SrTiO3 in P4mm; DFT-LDA; lattice constant a 3.857 Å; lattice constant c 3.859 Å
CrTi5ZrN7 in I4mm, #107, titanium-site iron (FeTi) (site 5 of 5), 10% Fe; GGA-PBEsol; lattice constant a 3.009 Å; lattice constant c 29.50 Å; mean distance from the doped site to its 6 nearest neighbours 2.087 Å; change in volume per atom -0.965 %
rock-salt BaSe in Fm-3m, (001) surface, 13.3 Å film; r²SCAN; mean distance to the nearest neighbour 3.266 Å; distance between the film's outermost nuclei 9.907 Å; shortest distance between two atoms 3.249 Å
aluminium, (110) slab, 8.5 Å film; PBE+D3(BJ) (remark: doubtful); density of states within about 0.2 eV of the Fermi level 0.511 states/eV per atom